AlN (space group P63mc), ordered alloy with Si on 1 of 8 N sites, wurtzite structure, neutral Al8N7Si cell of symmetry P3m1, in shear on (10-10) along [-12-10], other stresses relaxed by r2SCAN => relative volume change at 1.4% shear strain 0.0 %, relative volume change at 3.5% shear strain -0.1 %, relative volume change at 7% shear strain -0.2 %, relative volume change at 10.5% shear strain -0.4 %, relative volume change at 14% shear strain -0.8 %, relative volume change at 17.5% shear strain -1.3 %
pristine (0001) facet of Ru, ordered monolayer of the phosphonic acid C11H26NO3P (R-PO(OH)2 → RPO3H* + ½ H2, R = 11-aminoundecyl), 3.17 molecules per nm², 1 per cell by rev-vdW-DF2 (remark: not checked against measurements) => average reaction energy per adsorbate (uncoated surface and gas as reference, negative = favourable) -2.91 eV, SAM formation energy per area vs the unfunctionalized surface and gas-phase precursor (favorable when negative) -9.2 eV/nm², bare-substrate work function 5.34 eV
Si(110) with a single hydrogen atom chemisorbed on each first-layer silicon atom, etch step (*Si)(*SiH)2SiH + MeOH(g) → (*Si)(*SiH)2Si(OCH3) + H2(g) (MeOH replacing H), 1.25 nm² cell by RPBE//r2SCAN+rVV10 (remark: not checked against measurements) => energy change on adsorption of the intact reactant (negative if bound) 0.11 eV, E_rxn (non-interacting products minus non-interacting reactants) -0.32 eV, reaction energy before product desorption (relative to isolated reactants) -0.32 eV, desorption energy of the gas-phase product 0.00 eV
clean (111) surface of copper, reaction [C6H6N]* + Hf(NO3)4 → NO3* + [C6H6N]Hf(NO3)3 at a full inhibitor layer of aniline (bound by aniline → C6H6N* + ½ H2; 5.4 per nm²), less one molecule per cell,, 1.48 nm² cell by rev-vdW-DF2//r2SCAN+rVV10 (remark: not checked against measurements; a higher saddle may lie on the way; a surface atom is drawn up, over an unknown barrier; an unconfirmed saddle) => ΔE‡ relative to the separated reactants 2.35 eV, activation barrier relative to the adsorbed state 2.80 eV
dissociation of adsorbed SiBr2 into SiBr* and Br* on Si-terminated t-MoSi2(112) (tetragonal) by r2SCAN+rVV10//rev-vdW-DF2 (remark: not checked against measurements; the surface itself rearranges) => ΔE of reaction with adsorbates at infinite separation -0.35 eV
the gas-phase dissociative ionization e⁻ + GeCl3(OEt) → GeCl3 + OEt⁺ (rearranged) + 2 e⁻ by ωB97M-V//ωB97X-D3(BJ) (remark: not checked against measurements) => thermodynamic threshold energy at 0 K 9.86 eV
strained Si0.5Ge0.5(001)-(2×1):H, lattice-matched in plane to Si (−2.0%), with the reaction site excluded from the H coverage, reaction SiH2Cl2(g) → SiH2Cl* + Cl* (dissociative adsorption; SiH2Cl goes to the Ge atom and Cl to the Si atom) at the two atoms of one dimer (bare Si and bare Ge), 2.36 nm² cell by r2SCAN+rVV10 (remark: one random arrangement of the alloy) => transition-state interatomic distance of the Si–Ge bond made in the reaction 2.83 Å, transition-state interatomic distance of the Cl–Si bond made in the reaction 2.32 Å, TS bond length of the Si–Cl bond that is cleaved 2.23 Å, lower bound on ν‡ (imaginary mode, absolute value) 67 1/cm
[TiO(H3SiO4)2(H2O)3] in aqueous solution, distorted octahedral, singlet, ligand bound by 2 O, protonated at O ×6; ligand, in any protonation state: silicate by ωB97M-V/SMD//B3LYP-D4 with no outer waters => Ti charge in Knizia's intrinsic atomic orbital scheme 1.39 e, mean IAO group charge of a coordinated H3SiO4 unit -0.53 e, average IAO charge per water ligand 0.13 e, intrinsic atomic orbital (IAO) partial charge of the oxo ligand -0.70 e, most positive H atomic charge (IAO) 0.442 e
gas-phase dissociative ionization e⁻ + InMe2Cl → InMeCl⁺ + CH3 + 2 e⁻ by CCSD(T)//ωB97X-D3(BJ) (remark: not checked against measurements) => thermodynamic threshold energy at 0 K 9.63 eV
yttrium-substituted HfO2 in the ferroelectric o-phase (Pca21) with a cation doping level of 6.25%, a compensating vacancy concentration of 1.56% of O sites and sequential dopant filling of adjacent (001) cation layers, stress-free, Hf30Y2O63 cell by r2SCAN+rVV10 (remark: not checked against measurements) => cell parameter a 5.240 Å, b-axis length 5.037 Å, c 5.069 Å
OH adsorbed on amorphous Si2N2O with 1.7 NH2, 3.4 OH and 3.4 NH per nm², coverage 0.85 per nm², intact by ωB97M-V//r2SCAN+rVV10 (remark: not checked against measurements; one small patch, and a learned potential made the glass; the surface is metastable, as it has a lower form; a bond of the surface opens) => adsorption energy (negative if bound) -2.27 eV
HfO2/SiO2 (Al-doped) on Si(001), mean line of the regular Hf atoms inside the amorphous HfO2 in a stack by HSE06 ΔSCF (remark: one small model of the interface) => difference of the Hf 4f binding energy from that of gaseous HfF4 (the solid's counted from the valence band maximum of Si, and the gas's from the vacuum level) -7.98 eV
low quartz (SiO2), pair made of boron substituting for silicon and phosphorus substituting for silicon, charge +1, spin 1/2, about C1 symmetry, nucleus: O with 2 Si at 1.59 to 1.62 Å, 2.64 Å from the atom with the most spin by PBEsol on HSE06 geometries => ¹⁷O Fermi contact term -1.78 MHz, electron–nuclear dipolar coupling constant T for ¹⁷O (A∥ = A_iso + 2T) -8.36 MHz, oxygen-17 quadrupole coupling constant (QCC) -5.19 MHz, N↑ − N↓ in the atom's Voronoi cell 0.050 electrons
one Zn atom on unsupported 1H-MoS2 monolayer with three S columns removed around a single ring, where it lands by r2SCAN+rVV10 (remark: this method missed its lab check) => vertical distance from the sheet midplane 2.02 Å
the gas-phase dissociative ionization e⁻ + GaH(OH) → GaH + OH⁺ + 2 e⁻ by r2SCAN-D4//ωB97X-D3(BJ) (remark: not checked against measurements) => thermodynamic threshold energy at 0 K 16.09 eV
gas-phase reaction IrH(PF3)4 → Ir(PF3)4 + H by a collision-limit estimate on r2SCAN-D4//PBE0-D3(BJ) (remark: not checked against measurements) => upper-limit estimate of log10(k_∞ / s⁻¹) at T = 200 °C -19.0, upper-limit estimate of log10(k_∞ / s⁻¹) at T = 300 °C -12.5, upper-limit estimate of log10(k_∞ / s⁻¹) at T = 400 °C -7.9